Calculated properties

| Compound | Space group | System | Method | Result |
|---|---|---|---|---|
| TaNbFe2B2 | Amm2 | - | DFT-PBEsol | electronic DOS in a window of about ±0.4 eV centered on the Fermi energy 0.418 states/eV per atom; spin polarization P close to the Fermi level -9.53 %; maximum local spin moment 2.134 μB |
| BaPt4Pd8 | C2/m | neutral Pd vacancy (10-fold site), 26-atom cell | DFT (LDA) | electronic DOS in a window of about ±0.4 eV centered on the Fermi energy 1.282 states/eV per atom |